Computed values

Formula, Space group, Case, Functional, Remark, Result
CoFePr2Si6, "P4mm, #99", "(112) face, non-spin-polarized", r2SCAN, -, surface energy 1.38 J/m²
"SiO2: α-quartz with 1 N and 1 O added, in charge state −2, structure 6cf45c", -, -, our DFT code (PBEsol), -, energy from the start -0.80 eV
"MoSe2:Nb ([Nb] = 10^20.7 cm⁻³, growth temperature 1100 °C, anion share 0.72)", -, -, VASP (PBEsol with hybrid band edges), -, log10 of the holes per cm³ 20.70; log10 of the solubility per cm³ 20.77; supersaturation -0.0432 eV
"SnS:Na ([Na] = 10^18.85 cm⁻³, growth temperature 300 °C, anion share 1)", -, -, our DFT code (r2SCAN), an upper limit, log10 of the compensating charge per cm³ 12
Au2BeI4, "I41/a, #88", -, an optimally tuned hybrid (PBE-based), -, tuned share of exact exchange at short range 43.2 %; spread of the Wannier function that it's tuned on 2.34 Å²
PdAcGe, "P-6m2, #187", (10-13) face, r2SCAN, -, surface energy 0.94 J/m²
BiHf2, "C2/m, #12", non-spin-polarized, r2SCAN+rVV10, -, formation energy -0.21 eV per atom
NiBa2P, "Cmcm, #63", -, r2SCAN, -, magnetic moment 0.00 μB per atom
Ni4MgAc, "F-43m, #216", -, r2SCAN, -, density 8.67 g/cm³; energy above competing phases 69 meV/atom; cohesive energy 4.09 eV/atom; states at Fermi level 0.67 per eV per atom
"crystal of GaSb with beryllium doping of 10^20.37 per cm³, thermally annealed at 400 °C following 700 °C growth at anion share 1 under hydrogen at 10^−1 bar", -, -, VASP (PBEsol), -, log10 of the holes per cm³ 20.37; acceptor level 0.0100 eV; supersaturation -0.138 eV
Cd2KAs2, "P-3m1, #164", -, r2SCAN, -, density 4.96 g/cm³; energy above competing phases 75 meV/atom; cohesive energy 2.09 eV/atom; states at Fermi level 0.58 per eV per atom
Li3TeO4H, "P21/m, #11", -, r2SCAN+rVV10, -, density 3.48 g/cm³; energy above competing phases -4 meV/atom; cohesive energy 4.11 eV/atom